DFT results

formula & space group & case & functional & remark & result \\
\hline
diamond cubic elemental silicon & Fd-3m & substitutional S adjacent to an interstitial O atom, charge 0, atom: Si with 1 O at 1.70 Å and 3 Si at 2.35 to 2.50 Å, 1.7 Å from the defect & r2SCAN ΔSCF & such values missed their lab check; one k-point can split like atoms by about 0.3 eV; the frozen core may make Si's shifts 10 to 20% too large & Si 2p core-electron binding energy shift (ΔCEBE) relative to the pristine lattice 1.11 eV; initial-state contribution to the Si 2p core-level shift relative to the perfect crystal 0.97 eV; final-state relaxation contribution to the Si 2p BE shift from the perfect-lattice value 0.14 eV \\
SiO2 on Si(001) (model 3) & - & Si atom (bonded to 3 O at 1.64 Å and 1 Si at 2.43 Å; 1.4 Å into the amorphous SiO2 from the interface) in a stack & r2SCAN ΔSCF on HSE06 geometries & atoms' shifts narrowly missed their lab check; one small model of the interface; the frozen core made Si's shifts 12% too large in test molecules; includes this model's interface dipole & ΔBE(Si 2p) vs. the mean in the Si interior 3.17 eV \\
nitrogen-containing SiO2 on the ±(0001) surfaces of 4H-SiC & - & Si atom (bonded to 3 O at 1.61 to 1.64 Å and 1 Si at 2.57 Å; 1.3 Å from the defect's centre; 4.9 Å into the amorphous SiO2 from the interface at the Si face (0001) of 4H-SiC) at an O vacancy (charge 0; 4.6 Å into the amorphous SiO2 from the interface at the Si face (0001) of 4H-SiC) in a stack & HSE06 ΔSCF & atoms' shifts narrowly missed their lab check; one small model of the interface; the frozen core made Si's shifts 12% too large in test molecules; includes this model's interface dipole & shift in the silicon 2p core-electron binding energy from its mean inside the pristine 4H-SiC 2.12 eV \\
4H-carborundum & - & In atom occupying a Si lattice site, 4H polytype, charge -1, on the Si site with 4 C at 1.89 to 1.90 Å, atom: Si with 4 C at 1.83 to 1.91 Å, 3.1 Å from the defect & HSE06 ΔSCF on r2SCAN geometries & such values missed their lab check; the frozen core may make Si's shifts 10 to 20% too large & Si 2p XPS chemical shift vs. the equivalent site in the defect-free crystal -0.53 eV; Si 2p BE shift referenced to the mean over Si sites in the pristine host -0.51 eV \\